Simulation summary

monoclinic SiS$_{2}$ (space group P2$_{1}$/c, no. 14), substitutional Mn impurity at the Si site by r²SCAN+rVV10 with HSE06 band edges -> number of unpaired electrons per defect of charge +1 2, number of unpaired electrons per defect of charge 0 3, number of unpaired electrons per defect of charge -1 4, number of unpaired electrons per defect of charge -2 5
Tb3CuSiSe7 (space group P63), N on Se's site, site 6c at 0.1 0.58 0.74 by r²SCAN with HSE06 band edges (remark: further charges may be stable) -> number of unpaired electrons per defect of charge 0 1, number of unpaired electrons per defect of charge -1 0.00
orthorhombic PbUO$_{4}$ (space group Pbcm, no. 57), substitutional Nb impurity at the U site by r²SCAN with HSE06 band edges -> number of unpaired electrons per defect of charge 0 1, number of unpaired electrons per defect of charge -1 0.00
K6Na3GaSb4 (space group P63/mmc), Ga vacancy by r²SCAN+rVV10 with HSE06 band edges (remark: further charges may be stable) -> number of unpaired electrons per defect of charge +2 1, number of unpaired electrons per defect of charge +1 0.00, number of unpaired electrons per defect of charge -1 0.00
orthorhombic Ta$_{2}$Pd$_{3}$Se$_{8}$ (space group Pbam, no. 55), substitutional Br impurity at the Se site, 4h position, fractional coordinates 0.07, 0.38, 0.5 by r²SCAN with HSE06 band edges -> number of unpaired electrons per defect of charge +1 0.00, number of unpaired electrons per defect of charge 0 1
SrGaTaO5 (space group C2/c), Si on Ga's site by r²SCAN with HSE06 band edges (remark: further charges may be stable) -> number of unpaired electrons per defect of charge +1 0.00, number of unpaired electrons per defect of charge 0 1
Au2O(SeO3)2 (space group Pba2), Au vacancy by r²SCAN+rVV10 with HSE06 band edges (remark: further charges may be stable) -> number of unpaired electrons per defect of charge +1 0.00, number of unpaired electrons per defect of charge -1 0.00, number of unpaired electrons per defect of charge -2 1
monoclinic As$_{2}$TeSe$_{2}$ (space group C2/m, no. 12), substitutional Sn impurity at the As site, Wyckoff site 4i, x = 0.12, y = 0, z = 0.43 by r²SCAN+rVV10 with HSE06 band edges (remark: The perfect crystal gains by a distortion that a defect or a carrier set off in another calculation, so it is probably unstable at 0 K, and these numbers are for the undistorted form) -> number of unpaired electrons per defect of charge 0 1, number of unpaired electrons per defect of charge -1 0.00
orthorhombic BaCO$_{3}$ (space group Pmmn, no. 59), O interstitial by r²SCAN with HSE06 band edges (remark: further charges may be stable) -> number of unpaired electrons per defect of charge 0 0.00, number of unpaired electrons per defect of charge -1 1, number of unpaired electrons per defect of charge -2 0.00
orthorhombic Ba$_{3}$Al$_{2}$F$_{12}$ (space group Pnnm, no. 58), substitutional O impurity at the F site, 4f site at (0, 0.5, 0.37) by r²SCAN with HSE06 band edges -> number of unpaired electrons per defect of charge +1 0.00, number of unpaired electrons per defect of charge 0 1, number of unpaired electrons per defect of charge -1 0.00
monoclinic CuSi$_{2}$P$_{3}$ (space group Cc, no. 9), Si interstitial by r²SCAN with HSE06 band edges (remark: further charges may be stable) -> number of unpaired electrons per defect of charge +2 0.00, number of unpaired electrons per defect of charge +1 1, number of unpaired electrons per defect of charge 0 0.00
ZnGa2O4 (space group Imma), interstitial O by r²SCAN with HSE06 band edges (remark: further charges may be stable) -> number of unpaired electrons per defect of charge 0 0.00, number of unpaired electrons per defect of charge -1 1, number of unpaired electrons per defect of charge -2 0.00